Simulation summary

[GGA-PBEsol] LiSc2BiO6 (space group No. 146) (remark: doubtful): mh* (harmonic average over directions) = 1.952 m₀
[GLLB-SC] C12H12N2Te2 (space group No. 2): mh* (harmonic average over directions) = 1.522 m₀
[DFT-LDA] KRb3Li4Te4 (space group I4mm), -1% biaxial strain in the (001) plane: mh* (harmonic average over directions) = 0.680 m₀
[SCAN] HgZnO2 (space group No. 166) (remark: doubtful): mh* (harmonic average over directions) = 1.252 m₀
[r2SCAN meta-GGA] InGa4P2As3 (space group No. 44), (001) biaxial strain, ε = -3%: mh* (harmonic average over directions) = 0.169 m₀, strain energy = 16.96 meV/atom, average in-plane normal stress (+ tensile, − compressive) = -4.077 GPa
[vdW-DF-cx] Ba2GeSe2S2 (space group No. 11), at the lattice parameters of Ba2SiSe2S2 (remark: doubtful): mh* (harmonic average over directions) = 0.418 m₀
[r2SCAN+D3(BJ)] n-butane (C4H10), (001) biaxial strain, ε = -3.6% (remark: doubtful): mh* (harmonic average over directions) = 2.918 m₀
[GGA-PBEsol] Ba4Hf3O10 (space group No. 139) (remark: doubtful): mh* (harmonic average over directions) = 1.411 m₀
[r2SCAN meta-GGA] Ag3NO3Se (space group No. 161), +1.5% strain along the [1-100] axis, no transverse cell relaxation (remark: doubtful): mh* (harmonic average over directions) = 1.510 m₀
[r2SCAN+D3(BJ)] C14H12Cl6Si2 (space group No. 2) (remark: doubtful: the cell isn't fully relaxed): mh* (harmonic average over directions) = 4.915 m₀
[rev-vdW-DF2] MgSn5O6 (space group P4mm), -1% biaxial strain in the (001) plane: mh* (harmonic average over directions) = 1.206 m₀, strain energy = 2.064 meV/atom, average in-plane normal stress (+ tensile, − compressive) = -1.728 GPa
[PBEsol+D3] C6H3Cl2NO2 (space group No. 11), at p = 4 GPa: mh* (harmonic average over directions) = 3.322 m₀